Calculated properties

## conversion of adsorbed RuCl₄ and adsorbed silicon into adsorbed RuCl₃ and adsorbed SiCl on Ru(0001)
r²SCAN+rVV10//rev-vdW-DF2 results
remark: this method puts whole depositions too far uphill
surface reaction energy ΔE, each adsorbate in its own cell: 0.46 eV